First-principles data

## amorphous W64Y36
r2SCAN results
remark: a learned potential made the glass
ρ: 11.426 g cm⁻³
⟨CN⟩: 12.44
average bond length: 3.123 Å
energy of formation ΔEf: 0.421 eV per atom

## Ge50Sb11Se39 glass
r²SCAN+rVV10 results
remark: a learned potential made the glass
mean Z*_Ge: 1.51 e
mean Z*_Sb: 1.45 e
mean Z*_Se: -2.32 e

## 80SiO2-20ZrO2 glass (mol%)
r²SCAN+rVV10 results
remark: a learned potential made the glass; the cells have voids
ρ: 2.70 g cm⁻³

## 88.3SiO2-11.7B2O3 glass (mol%)
r²SCAN+rVV10 results
remark: a learned potential made the glass; the cells have voids
harmonic cV at 100 K: 0.272 J/g·K
harmonic cV at 150 K: 0.422 J/g·K
harmonic cV at 200 K: 0.550 J/g·K
harmonic cV at 250 K: 0.660 J/g·K
harmonic cV at room temperature: 0.755 J/g·K
harmonic cV at 400 K: 0.903 J/g·K